Within r2SCAN+rVV10, polar orthorhombic (Pca21) HfO2 with Ba on 3.12% of the cation sites and W on 3.12% of the cation sites (stress-free, one quasi-random Hf30BaWO64 cell, single domain, axis 1 the long one and 3 along the polarization as counted from fluorite) (remark: not checked against measurements) is found to have an elastic constant C44 of 92 GPa, an elastic constant C55 of 88 GPa and an elastic constant C66 of 127 GPa.
A defect pair of the H interstitial and Al replacing La in A-La2O3 (charge 0, spin 1/2, about C1 symmetry, nucleus: La with 7 O at 2.33 to 2.75 Å, 3.86 Å from the atom with the most spin) was studied in HSE06 (remark: this charge is never the stable one; the cell is far too small for this state), where its integrated spin magnetization in the atom's Voronoi volume equals 0.005 electrons, its d-orbital spin population in the atom's PAW sphere equals 0.003 electrons and its f-projected spin magnetization within the atom's PAW sphere equals 0.002 electrons.
Within r2SCAN, an Ir atom inserted into amorphous La2Si2O7 (charge state q = +1, arithmetic mean over cells) (remark: a learned potential made the glass) is found to have a Bader charge of Ir at the transition state of migration of 0.43 e, a M_tot at the migration TS of 0.0 μ_B, a nearest-neighbor distance of Ir at the transition state of migration of 1.92 Å and a strain energy of the glass at the transition state of migration of 3.25 eV.
Within rev-vdW-DF2, AlH2(CH3)* → AlH2* + CH3* on the Al/Cu-terminated η2-CuAl(001) surface, indexed with b < c < a (remark: this method puts whole depositions too far uphill) is found to have a reaction energy E_rxn, non-interacting separate adsorbates of 0.14 eV.
Within harmonic transition-state theory on RPBE//rev-vdW-DF2, the reaction Ni(iPr-dad)2* → Ni(CH3CH(CH3)NCHCHNC(CH3)CH3)(iPr-dad)* + H* on Ni/Si-terminated NiSi(111) precovered with 7.8 Ni per nm² (1.54 nm² cell, iPr-dad: 1,4-diisopropyl-1,4-diazabutadiene) (remark: the barrier may be too high, as the path starts above the reactants' lowest state; may be too fast, as any rise to the separated fragments isn't counted) is found to have a log₁₀ of the forward rate constant k_f (s⁻¹) at 200 °C of 2.1, a log₁₀ of the forward rate constant k_f (s⁻¹) at 300 °C of 4.0, a log₁₀ of the forward rate constant k_f (s⁻¹) at 400 °C of 5.4 and a log10 of the reaction probability per gas-surface collision at 300 °C of -14.4.
Within r2SCAN, In diffusing along the Σ11 (113)[1-10] STGB of fcc Ir (remark: this method missed its lab check) is found to have an energy of In in the substitutional position above its ground-state configuration there of 0.00 eV and an E(In_Ir + V_Ir pair) − E(most stable In state there) of 0.58 eV.
La-substituted polar orthorhombic HfO2 with La on 6.25% of cation sites and 1.56% of the O sites vacant to compensate it ((111) layer under equibiaxial strain of +1%, one Hf30La2O63 special quasi-random cell, domain-wall-free switching with interchange of spacer and polar sublayers) was studied in r2SCAN+rVV10, where its transition-state volume per cation equals 35.44 Å^3 and its calculated VBM–CBM gap (at the transition state) equals 4.2 eV.
The Sb–vacancy pair (E center) in diamond cubic Si (lowest formation energy configuration for each q) was studied in r2SCAN (remark: the spin is unsure), where its V_rel (q = +1, E_F = VBM) equals -4.2 Å^3, its relaxation volume in charge state +1 with the Fermi level at the conduction band minimum equals -7.1 Å^3, its min. slope of formation energy vs. (001) biaxial tensile strain across orientational variants of the defect, q = +1, E_F = VBM equals -33 meV/%, its maximum dE_f/dε over defect orientations for biaxial tensile strain in the (001) plane, q = +1, E_F at the VBM equals 164 meV/%, its strain derivative of the defect formation energy for uniaxial stress along [110] (tensile strain positive), charge state +1, E_F at the VBM, minimum over defect orientations equals -46 meV/% and its max. dE_f/dε over orientations (uniaxial stress ∥ [110], tensile ε > 0, q = +1, E_F = E_VBM) equals 117 meV/%.
Within HSE06, a defect pair of a Si monovacancy and Ga replacing Si in zinc-blende Si0.5Ge0.5 (an ordered alloy, charge 0, spin 1/2, about C1 symmetry, nucleus: Ga with 4 Ge at 2.42 to 2.56 Å, part of the defect, 4.38 Å from the atom with the most spin) (remark: rough, as it's sensitive to the k-mesh; the isotropic part lacks core polarization) is found to have a ⁶⁹Ga isotropic hyperfine coupling of -9.21 MHz and a dipolar hyperfine coupling T(⁶⁹Ga) (A∥ = A_iso + 2T) of 1.98 MHz.
Within HSE06-D3(BJ)//r2SCAN+rVV10 with a ωB97M-V cluster correction, the reaction O-Ga(NMe2)2* + NH3 → O-Ga(NH2)(NMe2)* + HNMe2 (co-reactant's ligand exchange; following O-H* + Ga(NMe2)3 → O-Ga(NMe2)2* + HNMe2; the grafted Ga is bonded to one O and one OH of the surface) on α-cristobalite SiO2(101) with 4.9 single silanols per nm² (1.63 nm² cell) (remark: r2SCAN+rVV10 missed its lab check on barriers; a barrierless path may exist; a higher saddle may lie on the way; the saddle covers only a later part of the step; the saddle covers only part of the step) is found to have a reverse barrier from the adsorbed products of 0.23 eV.
CH3N(CH2)CH2 on Al-terminated NiAl(100) was studied in r2SCAN+rVV10//rev-vdW-DF2 (remark: the same calculation in rev-vdW-DF2 missed its lab check), where its formation energy (gas-phase references: CH4, NH3, H2) equals 1.34 eV.
the reaction AlH3(N(CH3)3)* → AlH3* + N(CH3)3* on Al-terminated RuAl(100) precovered with 22.3 Ru per nm² (A = 1.07 nm²) was studied in harmonic transition-state theory on rev-vdW-DF2 (remark: this method missed its lab check on clean surfaces' barriers; a bond is so stretched that an adsorbate may be little more than its pieces; the program warned about an electronic state; a pose with a barely broken bond is lower; an adsorbed state may be short-lived; it may split as it lands; the layer has a lower arrangement that the search missed; the layer is metastable; may be too fast, as any rise to the separated fragments isn't counted), where its log₁₀ of the forward rate constant k_f (s⁻¹) at 200 °C equals -4.4, its log₁₀ of the forward rate constant k_f (s⁻¹) at 300 °C equals -1.4 and its log₁₀ of the forward rate constant k_f (s⁻¹) at 400 °C equals 0.8.
Cleavage through a sheet of Ag on Ru sites in the (0001) plane of Ru (P63/mmc) (3.95 Ag per nm² or 1 per 4 primitive cells of the plane, neutral cell, cut between atomic planes 2.13 Å apart) was studied in PBEsol on rescaled r2SCAN geometries (remark: not checked against measurements), where its change in rigid work of separation per Ag atom relative to the pure crystal equals -1.54 eV, its maximum traction under rigid separation (estimated at the r2SCAN peak-traction opening) equals 36.3 GPa and its relative change in maximum cleavage stress with respect to the pristine crystal, estimated at the separation where the r²SCAN traction peaks equals -13.9 %.
The reaction H2(g) + Cl* → H* + HCl(g) (exchange with a surface group; the molecule's H atom bonds to the surface group's Cl atom, and the rest of the molecule stays on the surface) at a surface Ga atom on otherwise clean GaAs(001) c(4×4)α (H on a neighbouring As, middle dimer of its block, 1.28 nm² cell) was studied in transition-state theory on HSE06-D3(BJ)//r2SCAN+rVV10 (remark: not checked against measurements), where its log10(rate/s⁻¹) per free site from the gas at 1 Torr, 400 °C equals -6.8, its log10(rate/s⁻¹) per free site from the gas at 1 Torr, 550 °C equals -4.8 and its log10(rate/s⁻¹) per free site from the gas at 1 Torr, 700 °C equals -3.3.
Within RPBE on r2SCAN+rVV10 geometries, a short-circuited Au(001)/KNbO3(001)/Au(001) capacitor with a tetragonal P4mm film (film of 16 cation planes, NbO2 (bottom) and KO (top) terminations, fcc Au electrodes coherently strained to the film, sharp interfaces, monodomain, spontaneously switched from P down to P up) (remark: the same calculation in HSE06 missed its lab check; sensitive to the k-mesh; a band edge is near the Fermi level in r2SCAN+rVV10, so carriers may spill into the film) is found to have an n-type SBH (polarization away from the interface) of 0.08 eV, an electron barrier Φ_e at the interface with positive bound polarization charge of 1.28 eV, a hole Schottky barrier height with polarization pointing away from the interface of 1.57 eV and a Schottky barrier for holes Φ_Bp (P toward the contact) of 0.37 eV.
Within HSE06, a defect pair of Zr replacing Hf and Ta replacing Hf in monoclinic HfO2 (P21/c, No. 14) (Q = -1, S = 1, ~C1) is found to have a sum of Hf atomic spin populations of 0.16 electrons, a sum of O atomic spin populations of 0.54 electrons, a sum of Ta atomic spin populations of 1.24 electrons and a sum of Zr atomic spin populations of 0.06 electrons.
Within HSE06 on r2SCAN geometries, an H atom (neighbours Ga at 1.57 Å (which has 3 O), Zn at 1.93 Å (4 O); nearest O at 2.50 and 2.62 Å; H at 2.03 Å) at an O vacancy holding two H (charge 0; as two H on metals; the missing O was bonded to 2 Ga and 2 Zn; nearest metals Zn at 1.9 Å, Ga at 2.0 Å, Ga at 2.1 Å, Zn at 2.4 Å and Zn at 3.4 Å) in amorphous indium gallium zinc oxide with an atomic ratio of In:Ga:Zn = 1:3:2 (remark: such values missed their lab check, which had only other elements; a learned potential made the glass) is found to have a quadrupolar coupling C_Q(²H) of 0.089 MHz and an electric field gradient asymmetry parameter of 0.10.
Within rev-vdW-DF2, the reaction Mo((CH3)3CN)2(N(CH3)2)2* → Mo(CH3C(CH2)(CH3)N)((CH3)3CN)(N(CH3)2)2* + H* on Si-terminated tetragonal MoSi2(112) precovered with 4.8 H per nm² (A = 1.65 nm²) (remark: this method missed its lab check on clean surfaces' barriers; it binds differently on the clean surface) is found to have a change in apparent activation energy relative to the clean surface, both measured from the gas phase of 0.15 eV.
Within r2SCAN+rVV10, a Si dangling bond (backed by three Si) near the interface of SiO2 on Si(001) (model 3) (0.8 Å into the Si from interface 2, total charge 0, reaction: Si• + HCl → Si-Cl + H) (remark: one path at one site in one model; the released atom ends up bonded, not free; may include a change elsewhere in the stack; not checked against measurements) is found to have an E_TS − E_FS of 1.08 eV.
an O monovacancy near the interface of HfO2-capped, Ga-terminated GaAs(001) (0.1 Å into the GaAs from interface 1, the upper cation-terminated (001) face of GaAs against HfO2, total charge 0, reaction: the O vacancy + H2 → 2 H on its cations) was studied in r2SCAN (remark: one path at one site in one model; the products have a lower arrangement; not checked against measurements), where its formation energy of the final state from the neutral site and gas-phase H2 equals 0.71 eV.
Within rev-vdW-DF2, F_ad on the (100) face of Mo (F at 1.3 at./nm², strongest binding site) (remark: this method missed its lab check on pure metals) is found to have an adsorption energy of F from gaseous HF with release of ½ H2(g), negative for exothermic adsorption of -1.68 eV.
V on Ru's site in amorphous Ru46W28N26 (mean over sites) was studied in RPBE on r2SCAN geometries (remark: not checked against measurements; a learned potential made the glass; some hops don't start from their lowest state; some hops differ from the host atom's; only 2 sites gave a value; sites were chosen for an easy hop of the host's atom), where its impurity–vacancy binding energy with a neighboring V_Ru (positive values mean attraction) equals 0.06 eV.
near-interface H interstitial in GeO2/Ge(110) (1.8 Å into the amorphous GeO2 from interface 2, bonded to 1 O at charge +1, bonded to 1 O at charge -1, Fermi level at the VBM of Ge, against H2 molecules) was studied in HISS (remark: one site in one model; the H stays a proton, with its electrons on the stack's own atoms; not checked against measurements), where its formation energy (q = 0) equals 0.80 eV and its formation energy (q = -1) equals 1.57 eV.
Within G0W0 from r2SCAN + r2SCAN relaxation energies, Cd replacing Hf in ordered Hf0.5Zr0.5O2 (P21, No. 4) (atomically ordered alloy) (remark: a charge may not be stable; the host's gap may be too narrow; the carriers probably lie mostly on the host's atoms; not converged with the cell's size; not checked against measurements) is found to have an E(0/−1) - E_VBM of 1.27 eV and an E(−1/−2) - E_VBM of 0.78 eV.
Within rev-vdW-DF2, SiH2F2 on Si-terminated Mo5Si3(110) (remark: this method missed its lab check on binding energies) is found to have a harmonic-oscillator adsorption free energy at 10 Pa, 200 °C of 0.03 eV, a harmonic-oscillator adsorption free energy at 10 Pa, 300 °C of 0.29 eV and a harmonic-oscillator adsorption free energy at 10 Pa, 400 °C of 0.53 eV.
Within TASK, substitutional Ga on an Hf site near the amorphous HfO2/amorphous In3GaZn2O8 interface (0.1 Å deep in the a-In3GaZn2O8 layer measured from interface 1, bonded to 6 O) (remark: one site in one model; a metastable level in HSE06; the glass itself may hold the carrier; the same calculation in HSE06 missed its lab check) is found to have a thermodynamic transition level ε(0/-1) relative to the valence band maximum of amorphous In3GaZn2O8 of 0.00 eV.
The reaction N-H* + Ta(NtBu)(NEtMe)3 → N-Ta(NtBu)(NEtMe)2* + HNEtMe (first ligand exchange) on θ-TaN(0001), with a full layer of NH in the places of the next N (0.89 nm² cell) was studied in RPBE//r2SCAN+rVV10 (remark: r2SCAN+rVV10 missed its lab check on barriers; a higher saddle may lie on the way; crowded by its periodic images; its electronic state is in doubt), where its energy barrier measured from the adsorbed state equals 2.74 eV, its E_TS relative to separated reactants equals 3.60 eV and its reverse barrier from the adsorbed products equals 0.27 eV.
Within r2SCAN on HSE06 geometries, Ru replacing In in cubic In2O3 (charge +1, spin 1, on the In site with 6 O at a mean 2.18 Å, about Ci symmetry, nucleus: In with 6 O at 2.12 to 2.29 Å, 3.34 Å from the atom with the most spin, mean of 2 alike) is found to have an integrated spin magnetization in the atom's Voronoi volume of 0.010 electrons.
the gas-phase ligand exchange Nb((CH3)3CN)(N(CH3)2)3 + Si2H6 → NbH((CH3)3CN)(N(CH3)2)2 + CH3N(CH3)SiH2SiH3 was studied in ωB97M-V//ωB97X-D3(BJ) (remark: not checked against measurements), where its molar reaction enthalpy Δ_rH at T = 298 K equals 42.9 kJ mol⁻¹, its ΔG_rxn (100 °C, 1 bar) equals 25.1 kJ mol⁻¹, its ΔG_rxn (200 °C, 1 bar) equals 20.5 kJ mol⁻¹, its ΔG_rxn (300 °C, 1 bar) equals 15.9 kJ mol⁻¹ and its ΔG_rxn (400 °C, 1 bar) equals 11.3 kJ mol⁻¹.
an Ga atom inserted into amorphous WO3 (ε_F = E_g/2, referenced to the VBM) was studied in HSE06 on r2SCAN geometries (remark: not checked against measurements; a learned potential made the glass), where its energetically favored charge state equals 3 e.
Within harmonic transition-state theory on r2SCAN+rVV10//rev-vdW-DF2, the reaction Rh(MeCp)(chd)* → Rh(MeCp)* + chd* on Rh(211) precovered with 7.9 O per nm² (1.78 nm² cell, chd: 1,3-cyclohexadiene) (remark: the same calculation in rev-vdW-DF2 missed its lab check on clean surfaces' barriers; the layer rearranges into a higher form than its reference, and a lower one may exist; an adsorbate's ring lies on the surface, and has nearly left its metal; the barrier may be too high, as the path starts above the reactants' lowest state; the surface itself rearranges; the slab's lower magnetic state isn't used; may be too fast, as any rise to the separated fragments isn't counted) is found to have a log₁₀ of the forward rate constant k_f (s⁻¹) at 200 °C of 4.8, a log₁₀ of the forward rate constant k_f (s⁻¹) at 300 °C of 6.1 and a log₁₀ of the forward rate constant k_f (s⁻¹) at 400 °C of 7.1.
Within PBEsol, diffusion of the pair of substitutional W and a vacancy on Ti sites along the (011) twin boundary in C54 TiSi2 (lattice parameters labelled so that a < b < c) (remark: not checked against measurements) is found to have a ΔE_seg (reference: same defect in bulk TiSi2, negative = segregation favored) of -0.28 eV.